DFT results

orthorhombic indium gallium phosphide InGaP2 [Pmn21], neutral Ga-on-P antisite defect (GaP) (next to 3 Ga and 1 In), biaxially strained by -2.25% in the (001) plane, cell of 32 atoms by DFT (LDA) -> net spin moment of the cell 0.000 μB, largest spin moment on one atom 0.000 μB
rhombohedral Sn2GeSi [R3m] by DFT-r2SCAN -> density of states within about 0.2 eV of the Fermi level 0.154 states/eV per atom
GaAl3Sb4 [R3m] by DFT-PBEsol -> lattice constant a 4.354 Å, lattice constant c 42.63 Å, density 4.540 g/cm³, mean distance to the nearest neighbour 2.662 Å, shortest distance between two atoms 2.650 Å
cubic Y-Ag-In compound YAg4In [F-43m], neutral Ag-on-Y antisite defect (AgY), 24 atoms per supercell by PW91 -> density of states within about 0.4 eV of the Fermi level 0.327 states/eV per atom
triclinic Zr4Ca4S7O5 [P1] by DFT-PBE -> density 3.467 g/cm³, mean distance to the nearest neighbour 2.227 Å, lattice constant a 6.198 Å, lattice constant b 6.928 Å, lattice constant c 9.260 Å, mean distance from O to its 3 nearest neighbours 2.215 Å
η-TiNi3 [P63/mmc], (0001) surface, 14.4 Å film by DFT-PBEsol -> mean distance to the nearest neighbour 2.454 Å, distance between the film's outermost nuclei 12.25 Å, shortest distance between two atoms 2.412 Å
1T-NiTe2 [P-3m1], (10-10) surface, 10.0 Å film by DFT-PBE -> density of states within about 0.2 eV of the Fermi level 0.539 states/eV per atom
HfZrTi2O8 [P2] by BLYP -> volume 13 Å³/atom